With r²SCAN molecular dynamics, we obtain for the recoil ejection of TiF from the surface of initially bare TiN(100), then modified (added F: 8.4 per nm²) (kick along the outward normal to the group TiF as a whole, which has 5 Ti-N bonds to the surface and whose Ti lies 1.77 Å below the highest atom, 0.71 nm² cell at 0 K, one trajectory after a recoil of 10.97 eV) a TiF kinetic energy perpendicular to the surface at 9.38 fs of 10.23 eV, a TiF kinetic energy perpendicular to the surface at 19.57 fs of 8.49 eV, a TiF kinetic energy perpendicular to the surface at 30.59 fs of 6.50 eV, a TiF kinetic energy perpendicular to the surface at 43.28 fs of 5.10 eV, a TiF kinetic energy perpendicular to the surface at 55.18 fs of 4.49 eV and a TiF kinetic energy perpendicular to the surface at 70.03 fs of 4.04 eV.